| Formula | System | Method | Remark | Reaction energy ΔE<sub>r</sub> (E<sub>FS</sub> − E<sub>IS</sub>) [eV] |
|---|---|---|---|---|
| a regular Si-O bond near the interface of nitrided SiO2 on Si(001) | 0.9 Å into the amorphous SiO2 from interface 1, total charge 0, reaction: among the atoms of Si-O + HF, a step that breaks F-H and forms Si-F and O-H | HSE06 | one path at one site in one model; not checked against measurements | 1.09 |
| threefold-coordinated C adatom atop a second-layer C, bonded to three Si and carrying a dangling bond, near the nitridated SiO<sub>2</sub>/4H-SiC interface on the polar faces | 0.5 Å into the amorphous SiO2 from interface 1, the Si face, (0001), of 4H-SiC against nitrided SiO2, total charge 0, reaction: C-H → bare C + H in a nearby bond | HSE06 | one path at one site in one model; this method missed its lab check | 4.96 |
| an As dangling bond (backed by one As, one Ga and one In) near the interface of Al2O3 on As-terminated In0.5Ga0.5As(001) | 1.4 Å into the In0.5Ga0.5As from interface 2, the lower As-terminated (001) face of In0.5Ga0.5As against Al2O3, total charge 0, reaction: As-F + H2O → As-OH + HF | RPBE | one path at one site in one model; the end was held apart, and is no minimum; the path dips below its end; the end differs between HSE06 and r2SCAN; not checked against measurements | 1.19 |